First-principles data

Q: What does LDA give for hexagonal intermetallic SrPb$_{3}$ (P6$_{3}$/mmc, #194)?
A: The energy of formation is -0.39 eV per atom.

Q: What does r²SCAN give for CuSi2N3 (Cmc21)?
A: The energy of formation is -0.86 eV per atom.

Q: What does r²SCAN give for Sr12(O2)13 (P-1)?
A: The energy of formation is -1.96 eV per atom.

Task: estimate the r2SCAN+rVV10 result for CsAuS (Pmma).
Answer: energy of formation -0.86 eV per atom

Q: What does PBE give for orthorhombic intermetallic ZrReAl (Cmcm, #63)?
A: The energy of formation is -0.47 eV per atom.

Task: estimate the r2SCAN+rVV10 result for orthorhombic MoKrI$_{3}$ (Pmma, #51).
Answer: energy of formation -0.32 eV per atom

Task: estimate the r2SCAN+D3 result for triclinic Sb$_{6}$O$_{11}$ (P1, #1).
Answer: energy of formation -1.44 eV per atom

Task: estimate the r2SCAN+U result for triclinic cesium nickel fluoride CsNi$_{3}$F$_{12}$ (P$\bar{1}$, #2).
Answer: energy of formation -1.80 eV per atom

Task: estimate the r²SCAN result for Au2PdSn (Pmmn).
Answer: energy of formation -0.19 eV per atom

Task: estimate the HSE06 result for trigonal strontium tantalum oxide Sr$_{4}$Ta$_{2}$O$_{9}$ (P$\bar{3}$m1, #164).
Answer: energy of formation -3.03 eV per atom

Task: estimate the r²SCAN result for orthorhombic lithium nickel chromium oxide LiNiCrO$_{4}$ (Imma, #74).
Answer: energy of formation -1.83 eV per atom

Task: estimate the r2SCAN+rVV10 result for Tl3PbF5 (I4).
Answer: energy of formation -2.03 eV per atom

Q: What does r²SCAN give for tetragonal intermetallic KLuMg$_{2}$Pb$_{2}$ (P4/nmm, #129)?
A: The energy of formation is -0.33 eV per atom.

Q: What does PBE+U give for monoclinic iron oxide Fe$_{2}$O$_{3}$ (Cm, #8)?
A: The energy of formation is -1.60 eV per atom.
Experiment gives Fe2O3 (α, R-3c) a formation enthalpy of -824.2 kJ/mol (298 K).

Q: What does r2SCAN+U give for Co3Si4O12 (C2)?
A: The energy of formation is -2.37 eV per atom.

Q: What does r²SCAN give for cubic zirconium molybdenum fluoride ZrMoF$_{6}$ (Fm$\bar{3}$m, #225)?
A: The energy of formation is -3.10 eV per atom.

Task: estimate the r²SCAN result for monoclinic calcium ruthenium osmium boride Ca$_{2}$RuOs$_{2}$B$_{5}$ (C2, #5).
Answer: energy of formation -0.46 eV per atom

Q: What does r²SCAN give for monoclinic cesium strontium fluoride Cs$_{5}$Sr$_{2}$F$_{9}$ (C2/m, #12)?
A: The energy of formation is -3.35 eV per atom.

Task: estimate the r²SCAN result for monoclinic rhodium vanadium oxide RhVO$_{4}$ (C2/m, #12).
Answer: energy of formation -1.81 eV per atom

Task: estimate the r2SCAN+rVV10 result for K2NiF4-type Ba$_{2}$ZrS$_{4}$.
Answer: energy of formation -2.25 eV per atom

Task: estimate the r²SCAN result for Cs2AgScF6 (Fm-3m).
Answer: energy of formation -3.22 eV per atom

Q: What does r2SCAN+D4 give for triclinic (C$_{2}$H$_{5}$N$_{2}$S$_{2}$)(SCN) (P1, #1)?
A: The energy of formation is 0.12 eV per atom.

Q: What does r²SCAN give for rhombohedral lithium titanium chloride Li$_{4}$Ti$_{3}$Cl$_{8}$ (R3m, #160) (without spin polarization)?
A: The energy of formation is -1.62 eV per atom.

Q: What does PBE+U give for monoclinic Fe$_{2}$OF$_{4}$ (P2/m, #10)?
A: The energy of formation is -2.40 eV per atom.

Task: estimate the PBE result for LuSbO2S (P2/c).
Answer: energy of formation -2.06 eV per atom

Task: estimate the r2SCAN+rVV10 result for trigonal PtSeS (P3m1, #156).
Answer: energy of formation -0.44 eV per atom

Q: What does r2SCAN+D4 give for monoclinic Ag$_{2}$BiTeI$_{3}$ (Pm, #6)?
A: The energy of formation is -0.29 eV per atom.

Q: What does r2SCAN+D3 give for monoclinic C$_{2}$N$_{4}$S$_{2}$ (C2/m, #12)?
A: The energy of formation is 0.37 eV per atom.

Task: estimate the r²SCAN result for Ag2PbS2 (P-3m1).
Answer: energy of formation -0.32 eV per atom

Task: estimate the r²SCAN result for orthorhombic intermetallic Pd$_{2}$Tl (Pnma, #62).
Answer: energy of formation -0.23 eV per atom

Task: estimate the PBE result for orthorhombic intermetallic MnFePt$_{2}$ (Pmmm, #47).
Answer: energy of formation -0.33 eV per atom

Task: estimate the r²SCAN result for rhombohedral Gd$_{6}$TeO$_{12}$ (R$\bar{3}$, #148).
Answer: energy of formation -3.29 eV per atom